Computed values

Within MACE-MPA-0 (machine-learned potential), CuTiB in P-3m1 is found to have a shear modulus (Hill average) of 67.81 GPa, a Young's modulus (Hill average) of 175.6 GPa, an elastic constant C11 of 265.5 GPa, an elastic constant C12 of 75.16 GPa, an elastic constant C13 of 95.73 GPa and an elastic constant C33 of 218.4 GPa. CdPb4S5 in I4/mmm (-1% uniaxial strain along [100]) was studied in DFT-PBEsol, where its mean electron effective mass equals 0.24 electron masses. Li2HgSiS2Se2 in Ama2 was studied in DFT-HSE06, where its formation energy equals -0.88 eV per atom. CrCu2Se4 in I-42m (ε_[001] = +1%, uniaxial) was studied in DFT-HSE06, where its calculated band gap equals 0.88 eV.